According to r2SCAN, Ag1 Li1 Te3 V2 (space group P6$_3$mc) has a ρ of 6.15 g cm⁻³, an energy above the lowest-energy combination of other phases of 66 meV per atom and a crystal binding energy relative to isolated atoms of 3.52 eV per atom.